monoclinic Ca$_{2}$ZrRuO$_{6}$ (calcium zirconium ruthenium oxide) in P2$_{1}$/c by DFT-r2SCAN -> nearest-neighbour bond length d(Ru–O) 1.99 Å, nearest-neighbour bond length d(Zr–O) 2.08 Å, nearest-neighbour bond length d(Ca–O) 2.34 Å
tetragonal Sc$_{2}$Co$_{5}$InB$_{2}$ (scandium cobalt indium boride) in P4/mbm by DFT-r2SCAN -> volume 11.8 Å³/atom
Ba9Ge4O in I4/m by DFT-r2SCAN -> C$_{16}$ 1.6 GPa
Tl2AlCr2Te6 in C2/m by r2SCAN+rVV10 -> n(Te 5s) per atom summed over filled states 1.7, barycentre of the filled part of the Te 5s band referenced to the Fermi energy -10.96 eV, n(Te 5p) per atom summed over filled states 4.4, barycentre of the filled part of the Te 5p band referenced to the Fermi energy -2.42 eV
tetragonal intermetallic VFeAu in I4mm by DFT-r2SCAN -> reflectance trough wavelength 720 nm, R at the reflectance dip 55 %
triclinic RbNp$_{3}$O$_{9}$ (rubidium neptunium oxide) in P1 by r2SCAN+U -> largest spin magnetic moment in an atom-centered sphere 1.79 μB
Ca3Au2Zn3 in Cmcm by DFT-r2SCAN -> n(Au 5d) per atom summed over filled states 9.8, barycentre of the filled part of the Au 5d band referenced to the Fermi energy -4.90 eV, n(Zn 3d) per atom summed over filled states 10, barycentre of the filled part of the Zn 3d band referenced to the Fermi energy -7.46 eV
hexagonal intermetallic Zr$_{2}$VIr$_{3}$ in P6$_{3}$/mmc by DFT-r2SCAN (remark: metallic, and in good metals electrons carry most of the heat) -> bulk-to-shear modulus ratio 2.27, longitudinal acoustic velocity 5.29 km s⁻¹, transverse sound velocity 2.79 km s⁻¹, v$_{m}$ 3.11 km s⁻¹, Debye temp. 364 K, κ$_{ph}$,min 0.93 W/mK